Formula; System; Method; Remark; Result
breakup of free Rh(CO)(PH₃)⁺ into the CO⁺ fragment ion and its neutral partner Rh(PH₃); -; ωB97M-V//ωB97X-D3(BJ); "not checked against measurements; a ground state's spin is unsure"; energy of dissociation at 0 K 8.71 eV
interstitial O at the coincidence interface of RuAl(110) with Ta-terminated WC-type TaN(0001); one solute atom per 1.51 nm², matched at 6:10 surface cells, rotated by 24.7°, TaN strained by 1.6% and -0.5%; DFT (PBEsol); "the same calculation in r2SCAN missed its lab check; an idealized interface, with no sites tried inside the TaN; the conductor would break within itself first"; ΔW_sep per solute atom (Rice-Wang), solute on the RuAl fracture surface, negative for embrittlement -0.57 eV
a free-standing (101) film of 5 cation layers cut from tetragonal (P42/nmc) Hf0.5Zr0.5O2; indexed on a 3.6 × 3.6 × 5.2 Å cell, Hf and Zr in alternate planes, with 1 HF taken up on each face per 45 Å² cell; r2SCAN+rVV10; "not checked against measurements; sensitive to the arrangement of H"; "avg. bond length (cation layer no. 1 from the higher-vacuum-level surface) 2.121 Å; avg. bond length (cation layer no. 2 from the higher-vacuum-level surface) 2.151 Å; avg. bond length (cation layer no. 3 from the higher-vacuum-level surface) 2.153 Å; avg. bond length (cation layer no. 4 from the higher-vacuum-level surface) 2.152 Å; avg. bond length (cation layer no. 5 from the higher-vacuum-level surface) 2.120 Å"
a single Ta adatom at a close-packed step of Mo(110); -; transition-state theory on PBEsol with r2SCAN+rVV10's prefactor; the same calculation in r2SCAN+rVV10 missed its lab check on barriers; "Γ_hop per path for step descent at 25 °C 2.2e-17 s⁻¹; Γ_hop per path for step descent at 100 °C 1.4e-11 s⁻¹; Γ_hop per path for step descent at 250 °C 6.1e-05 s⁻¹; Γ_hop per path for step descent at 400 °C 0.29 s⁻¹"